Simulation summary

With PBEsol ΔSCF on r²SCAN+rVV10 geometries, we obtain for a Br atom (in Br3Hf; bonded to Hf, and to Hf of the surface; Br-Hf 2.75 Å, Br-surface Hf 2.88 Å) of the adsorbed product of the step O-H* + HfBr4 → O-HfBr3* + HBr on hydroxylated monoclinic HfO2(-111), with 2.3 terminal OH and 2.3 bridging OH per nm² (coverage 0.76 per nm²) (remark: not checked against measurements; the product may have lower forms) a core-level Br 3d5/2 binding-energy shift (relative to Br bonded to Hf in gaseous HfBr4) of -2.43 eV.